When the gas-phase ion-pair formation e⁻ + ZrCpF3 → ZrCpF2⁺ + F⁻ + e⁻ is calculated with PBE0-D3(BJ)//ωB97X-D3(BJ) (remark: not checked against measurements), the thermochemical threshold energy at 0 K is 9.84 eV.
We ran PBE0-D3(BJ)//ωB97X-D3(BJ) on the gas-phase dissociative ionization e⁻ + S(OH)(OEt) → S(OEt) + OH⁺ + 2 e⁻ (remark: not checked against measurements) and found that its thermochemical threshold energy at 0 K is 15.99 eV.